DFT-HSE06 run on Sr2BaBN3 in P4/mmm finished: E_f = -0.87 eV per atom
DFT-PBEsol run on Mn4SSe3 in Cm (remark: not the ground state) finished: E_f = -0.20 eV per atom
DFT-HSE06 run on Sr2YS3 in P-3m1 (remark: doubtful: it includes the strain energy of another functional's geometry) finished: E_f = -2.25 eV per atom
DFT-r2SCAN run on Ca2SeH2 in I4/mmm finished: E_f = -1.28 eV per atom
MACE-MPA-0 (machine-learned potential) run on CuMoNb2 in P4/mmm finished: E_f = 0.01 eV per atom
DFT-PBEsol run on Ag5In in P-62m finished: E_f = -0.05 eV per atom
DFT (LDA) run on Sr4Br3ClI4 in P1 (remark: doubtful: it includes the strain energy of another functional's geometry) finished: E_f = -2.40 eV per atom
SCAN+rVV10 run on YRuPdSi2 in I-4m2 (remark: doubtful: it includes the strain energy of another functional's geometry) finished: E_f = -1.01 eV per atom